r2SCAN run on amorphous Sn0.8Zr0.2O2 on top of 1L-MoSe2 (remark: a learned potential made the glass; this method failed its lab check) finished: gate dielectric density = 5.962 g/cm^3, gate dielectric optical permittivity ε_opt = 4.070
r2SCAN with HSE06 band edges run on crystalline Nb3TaC4/amorphous ZrO2 interface (remark: a learned potential made the glass; doubtful) finished: p-type barrier height = 3.728 eV
r2SCAN run on RhSi/diamond(110) interface finished: specific interfacial energy = 3.41 J/m^2
r2SCAN run on crystalline MoTc on amorphous Al2O3 with 2 O/nm² between them (remark: a learned potential made the glass; this method failed its lab check) finished: effective work function of the metal on the dielectric = 4.285 eV
r2SCAN run on amorphous B0.7Ge0.3O1.65 on top of GaN (remark: a learned potential made the glass) finished: gate dielectric density = 2.295 g/cm^3, gate dielectric optical permittivity ε_opt = 2.135
r2SCAN+rVV10 with HSE06 band edges run on I-42d ZnSnP2(101) on I-42d CuGaSe2(101), fit 2 (remark: this method missed its lab check) finished: valence band offset of the film with respect to the substrate = 0.27 eV, conduction band offset of the film with respect to the substrate = 0.62 eV
r2SCAN with HSE06 band edges run on Zn/AlGaAs2(001) interface (remark: this method failed a lab check: a barrier's change between two contacts on one III–V crystal; this method failed a lab check: a barrier's change between two nitrides or other such compounds on Si or Ge) finished: n-type barrier height = 1.13 eV, p-type barrier height = 0.61 eV
r2SCAN+rVV10 run on MgTiO3(01-12) on top of trigonal GeO2(10-10) finished: minimum interfacial distance = 1.74 Å
a dielectric-dependent hybrid with spin–orbit coupling run on β-Al0.25Ga1.75O3/β-Al0.75In0.5Ga0.75O3 heterostructure, (010) orientation, at the in-plane lattice constant of β-Al0.75In0.5Ga0.75O3 finished: conduction band offset of the second layer with respect to the first layer = -0.159 eV, theoretical band gap of the first layer = 5.057 eV, theoretical band gap of the second layer = 4.952 eV
a dielectric-dependent hybrid with spin–orbit coupling run on β-Al0.25Ga1.75O3/β-Al0.75In0.25GaO3 heterostructure, (−201) orientation, at the in-plane lattice constant of β-Ga2O3 finished: conduction band offset of the second layer with respect to the first layer = 0.373 eV, theoretical band gap of the first layer = 5.247 eV, theoretical band gap of the second layer = 5.527 eV
HSE06 run on AlP(100)/ZnSnP2(100) interface, fit 3 (remark: not checked against measurements) finished: valence band offset of the film with respect to the substrate = -0.75 eV, conduction band offset of the film with respect to the substrate = -0.21 eV
r2SCAN+rVV10 run on Ti5Si3(0001) on top of Ag3PS4(010) finished: minimum interfacial distance = 2.32 Å, interface dipole Δ = -1.91 eV
r2SCAN+rVV10 with HSE06 band edges run on F-43m GaSb(100) on F-43m CdSe(100), fit 3 finished: valence band offset of the film with respect to the substrate = 1.14 eV
dielectric-dependent PBE0 run on amorphous Be0.8Ti0.2O1.2 on monolayer MoS2 (remark: a learned potential made the glass; this method failed its lab check) finished: theoretical energy gap of the insulator = 6.124 eV
r2SCAN+rVV10 with dielectric-dependent hybrid r2SCAN band edges run on CdGeAs2(110)/AlInAs2(100) [zincblende (110)] interface (remark: not checked against measurements) finished: valence band offset of the film with respect to the substrate = 0.27 eV, conduction band offset of the film with respect to the substrate = -0.87 eV
r2SCAN+rVV10 run on cubic TaN(100) on top of Pd3Sn(100) finished: separation work = 2.92 J/m^2, minimum interfacial distance = 2.32 Å, interfacial contact potential = -1.86 eV